Computed values

| formula | space group | theory | remark | highest Γ-point phonon frequency [cm^-1] |
|---|---|---|---|---|
| K2Mg2PSb | P4mm | DFT (r2SCAN) | without LO-TO splitting | 307 |